Computed values

GGA-PBEsol predicts that alpha-Ca (+2% biaxial strain parallel to (111)) (remark: doubtful) has a resistivity from phonons at 300 K (along c) of 9.300 μΩ cm and an electron-phonon coupling constant λ of 0.138. As measured, unstrained Ca (Fm-3m) has a resistivity of 3.45 μΩ cm (293 K, electrical conductivity).
GGA-PBEsol predicts that D022 Al3Ti (space group I4/mmm, no. 139) (remark: doubtful) has a resistivity from phonons at 300 K (along c) of 10.46 μΩ cm. Experiment gives Al3Ti (I4/mmm) a resistivity of 20 μΩ cm (film, approximate value).
GGA-PBEsol predicts that AlB2-type B2Ta (space group P6/mmm, no. 191) (pressure: 8 GPa) (remark: doubtful) has a resistivity from phonons at 300 K (along c) of 8.086 μΩ cm and an electron-phonon coupling constant λ of 0.796. Experiment gives B2Ta (P6/mmm) at ambient pressure a resistivity of 14 μΩ cm.
GGA-PBEsol gives the Hf-Al compound HfAl3 (space group I4/mmm, no. 139) (same cell size and shape as TiAl3) (remark: doubtful) a resistivity from phonons at 300 K (along c) of 8.297 μΩ cm.
GGA-PBEsol gives the Li-Ag compound LiAg (space group P-6m2, no. 187) (same cell size and shape as LiPt) a resistivity from phonons at 300 K (along c) of 7.202 μΩ cm.
r²SCAN gives Be (space group P63/mmc) (-2.4% uniaxial strain along [0001]) a resistivity from phonons at 300 K (along c) of 3.533 μΩ cm, an electron-phonon coupling constant λ of 0.177 and an electrons' mean free path at 300 K of 64.96 nm. In experiments on unstrained Be (P63/mmc), the resistivity is 3.58 μΩ cm (single crystal, along c, at standard temperature) and the electron–phonon coupling constant is 0.24 (crystalline state).
GGA-PBEsol predicts that B11 AgZr (remark: doubtful) has a resistivity from phonons at 300 K (along c) of 15.85 μΩ cm and an electron-phonon coupling constant λ of 0.269.
GGA-PBEsol predicts that anti-CdI2-type Ag2O has a resistivity from phonons at 300 K (along c) of 33.72 μΩ cm, an electron-phonon coupling constant λ of 0.522 and an electrons' mean free path at 300 K of 3.194 nm.
GGA-PBEsol gives the Na-Al-Ga compound NaAlGa (space group P4/nmm, no. 129) (same cell size and shape as NaAlSi) a resistivity from phonons at 300 K (along c) of 58.45 μΩ cm.
r²SCAN gives the Ir-Pt compound IrPt (space group P-6m2, no. 187) a resistivity from phonons at 300 K (along c) of 21.77 μΩ cm, an electron-phonon coupling constant λ of 0.851 and an electrons' mean free path at 300 K of 2.411 nm.
GGA-PBEsol predicts that α-Ti has a resistivity from phonons at 300 K (along c) of 50.58 μΩ cm, an electron-phonon coupling constant λ of 0.651 and an electrons' mean free path at 300 K of 2.528 nm. Experimentally, it has a resistivity of 48 μΩ cm (hexagonal, single crystal, along c, 298 K) and an electron–phonon coupling constant of 0.38 (hcp).
GGA-PBEsol gives the Li-Pd compound LiPd (space group P-6m2, no. 187) a resistivity from phonons at 300 K (along c) of 9.647 μΩ cm and an electrons' mean free path at 300 K of 32.21 nm.
r²SCAN gives hafnium niobium nitride (HfNbN2) (space group P-6m2, no. 187) (same cell size and shape as HfWN2) a resistivity from phonons at 300 K (along c) of 66.20 μΩ cm and an electron-phonon coupling constant λ of 0.523.
r²SCAN gives hexagonal close-packed Y (remark: doubtful) a resistivity from phonons at 300 K (along c) of 36.93 μΩ cm. Experimentally, it has a resistivity of 35 μΩ cm (α, hcp, along c, 298 K).
GGA-PBEsol gives CMoN2Nb2 (space group P-6m2, no. 187) (remark: doubtful) a resistivity from phonons at 300 K (along c) of 137.5 μΩ cm.